1. gaseous HfCl2(NSi2H6), name: dichloro(disilylamido)hafnium: ωB97M-V//ωB97X-D3(BJ) (remark: not checked against measurements) AEA 1.36 eV
2. gaseous Ru(dmpd)2, name: bis(2,4-dimethylpentadienyl)ruthenium: ωB97M-V//ωB97X-D3(BJ) (remark: not checked against measurements; the ion is at best metastable) EA_ad (rearranged anion structure) -0.25 eV, vertical photodetachment energy of the anion in its rearranged form 1.20 eV
3. gaseous TeO2Cl2, name: dichlorodioxotellurium: PBE0-D3(BJ)//ωB97X-D3(BJ) (remark: this method's mean absolute error is over its lab check's limit) AEA 3.52 eV
4. gaseous VEtCl2, name: dichloro(ethyl)vanadium: ωB97M-V//ωB97X-D3(BJ) (remark: not checked against measurements) EA_ad (rearranged anion structure) 2.08 eV